Tl3NpTi2Te6 in C2/m by r²SCAN+rVV10 → n(Tl 6s) per atom summed over filled states 1.9, occupied Tl 6s band centre relative to E$_F$ -5.71 eV, n(Tl 6p) per atom summed over filled states 1.1, n(Np 6d) per atom summed over filled states 2.1, n(Np 5f) per atom summed over filled states 4.2, occupied Np 5f band centre relative to E$_F$ -1.00 eV
Rb$_3$As (rubidium arsenide) in P6$_3$/mmc by r²SCAN+rVV10 → n(Rb 4p) per atom summed over filled states 6.0, occupied Rb 4p band centre relative to the VBM -12.37 eV, n(As 4s) per atom summed over filled states 1.8, occupied As 4s band centre relative to the VBM -8.48 eV, n(As 4p) per atom summed over filled states 4.7, occupied As 4p band centre relative to the VBM -0.40 eV
C$_{26}$H$_{18}$Cl$_6$N$_2$O$_2$ in P$\bar{1}$ by r²SCAN+rVV10 → n(N 2p) per atom summed over filled states 3.6, occupied N 2p band centre relative to the VBM -4.36 eV, n(Cl 3p) per atom summed over filled states 5.1, occupied Cl 3p band centre relative to the VBM -4.11 eV
CaLa$_5$Ir$_4$ in C2/m by r²SCAN → n(La 5d) per atom summed over filled states 2.2, occupied La 5d band centre relative to E$_F$ -2.38 eV, n(La 4f) per atom summed over filled states 0.2, occupied La 4f band centre relative to E$_F$ -2.09 eV, n(Ir 5d) per atom summed over filled states 8.1, occupied Ir 5d band centre relative to E$_F$ -2.37 eV
RbNaIrCl$_6$ in P312 by r²SCAN+rVV10 → n(Rb 4p) per atom summed over filled states 6.0, occupied Rb 4p band centre relative to the VBM -9.45 eV, n(Ir 5d) per atom summed over filled states 7.0, occupied Ir 5d band centre relative to the VBM -3.05 eV, n(Cl 3p) per atom summed over filled states 5.5, occupied Cl 3p band centre relative to the VBM -2.38 eV
Cu4Se5S in Pmmn by r²SCAN → n(Cu 3d) per atom summed over filled states 9.6, occupied Cu 3d band centre relative to E$_F$ -2.77 eV, n(Se 4p) per atom summed over filled states 4.4, occupied Se 4p band centre relative to E$_F$ -3.62 eV, n(S 3p) per atom summed over filled states 4.8, occupied S 3p band centre relative to E$_F$ -3.69 eV
GaSnS$_2$ in I4/mcm by r²SCAN → n(Ga 4s) per atom summed over filled states 1.0, occupied Ga 4s band centre relative to E$_F$ -9.44 eV, n(Ga 4p) per atom summed over filled states 1.6, n(Sn 5s) per atom summed over filled states 1.8, occupied Sn 5s band centre relative to E$_F$ -7.25 eV, n(Sn 5p) per atom summed over filled states 1.9
CrRh$_3$As$_4$ in Pm by r²SCAN → n(Cr 3d) per atom summed over filled states 5.1, occupied Cr 3d band centre relative to E$_F$ -2.33 eV, n(Rh 4d) per atom summed over filled states 8.2, occupied Rh 4d band centre relative to E$_F$ -3.28 eV, n(As 4s) per atom summed over filled states 1.6, occupied As 4s band centre relative to E$_F$ -12.12 eV
Sr$_3$Rh$_2$Bi$_4$ in C2/m by r²SCAN+rVV10 → n(Rh 4d) per atom summed over filled states 8.6, occupied Rh 4d band centre relative to E$_F$ -2.21 eV, n(Bi 6s) per atom summed over filled states 1.8, occupied Bi 6s band centre relative to E$_F$ -11.14 eV, n(Bi 6p) per atom summed over filled states 3.9, occupied Bi 6p band centre relative to E$_F$ -2.75 eV
La$_2$Rh$_4$Sn$_3$Sb in P$\bar{4}$m2 by r²SCAN → n(La 5d) per atom summed over filled states 2.0, occupied La 5d band centre relative to E$_F$ -2.42 eV, n(La 4f) per atom summed over filled states 0.2, occupied La 4f band centre relative to E$_F$ -1.69 eV, n(Rh 4d) per atom summed over filled states 8.5, occupied Rh 4d band centre relative to E$_F$ -2.52 eV
Ba$_8$Ag$_2$In$_3$ in Cmmm by r²SCAN → n(Ba 5p) per atom summed over filled states 6.0, occupied Ba 5p band centre relative to E$_F$ -14.55 eV, n(Ag 4d) per atom summed over filled states 9.9, occupied Ag 4d band centre relative to E$_F$ -4.94 eV, n(In 5s) per atom summed over filled states 1.7, occupied In 5s band centre relative to E$_F$ -5.00 eV
Rb4IrF10 in I4/m by r²SCAN → n(Rb 4p) per atom summed over filled states 6.0, occupied Rb 4p band centre relative to E$_F$ -7.60 eV, n(Ir 5d) per atom summed over filled states 6.1, occupied Ir 5d band centre relative to E$_F$ -4.10 eV, n(F 2p) per atom summed over filled states 5.6, occupied F 2p band centre relative to E$_F$ -2.33 eV